We ran r2SCAN+rVV10 on a free-standing (101) film of 8 cation layers cut from polar orthorhombic (Pca21) ZrO2 (polar axis c, 1×2 cell, with 1 × (OH⁻ added on the positive face and H⁺ added on the negative face) per 74 Å² cell) (remark: not checked against measurements) and found that its effective coordination number (ECoN) of cation layer 7 from the positive polar face is 6.2 and its effective coordination number (ECoN) of cation layer 8 from the positive polar face is 5.0. We ran r2SCAN+rVV10 on a free-standing (001) film of 12 cation layers cut from polar orthorhombic (Pca21) Hf0.5Zr0.5O2 (polar axis c, Hf and Zr in alternate planes, with 1 × (F⁻ added on the positive face and O replaced by F on the negative face) per 26 Å² cell) (remark: not checked against measurements) and found that its effective coordination number (ECoN) of cation layer 7 from the positive polar face is 6.8, its effective coordination number (ECoN) of cation layer 8 from the positive polar face is 6.8, its effective coordination number (ECoN) of cation layer 9 from the positive polar face is 6.8, its effective coordination number (ECoN) of cation layer 10 from the positive polar face is 6.8, its effective coordination number (ECoN) of cation layer 11 from the positive polar face is 6.7 and its effective coordination number (ECoN) of cation layer 12 from the positive polar face is 5.8. When a free-standing (-101) film of 8 cation layers cut from monoclinic (P21/c) HfO2 (with 5 H2O taken up on each face per 35 Å² cell) is calculated with r2SCAN+rVV10 (remark: not checked against measurements; some molecules are loosely bound and turn easily; sensitive to the arrangement of H), the effective coordination number (ECN) in cation layer 7, counting from the face with higher E_vac is 6.8 and the effective coordination number (ECN) in cation layer 8, counting from the face with higher E_vac is 6.7.